Calculated properties

1. Ni2BeSi(331) (space group Fm-3m, #225), no spin: DFT (r2SCAN) WF 4.81 eV
2. LaCuSbO(101) (space group P4/nmm, #129): r2SCAN+rVV10 WF 3.56 eV
3. Nb3W(216) (space group P4/mmm, #123): DFT (r2SCAN) WF 3.86 eV
4. Sc6O5 (space group C2/m), (10-1) surface: DFT (r2SCAN) WF 2.46 eV
5. TlBaCu4Se4(021) (space group Cmmm, #65): DFT (r2SCAN) WF 4.64 eV
6. Na4Pd2O(011) (space group Pmma, #51): DFT (r2SCAN) WF 2.48 eV
7. Hf3Ag(221) (space group Pm-3m, #221): DFT (r2SCAN) WF 3.75 eV
8. Ti5Sn2H8 (space group P4/mmm), (001) surface: DFT (r2SCAN) WF 4.92 eV
9. Tc4GeSi (space group P4/mmm), (102) surface: DFT-PBEsol WF 4.78 eV
10. Nb12SnGe3(110) (space group P-1, #2): DFT (r2SCAN) WF 3.79 eV
11. PaOs3B(11-22) (space group P-6m2, #187): r2SCAN+rVV10 WF 4.35 eV
12. WMo6(01-12) (space group R-3m, #166): r2SCAN+D4 WF 3.60 eV